Calculated properties

Compound & Symmetry & Case & Functional & HSE06 bandgap (15% HF exchange) [eV] \\
\hline
Lu₂Ti₂O₅Se₂ & I4/mmm, No. 139 & share: 15 & HSE06 with 15% exact exchange & 0.83 \\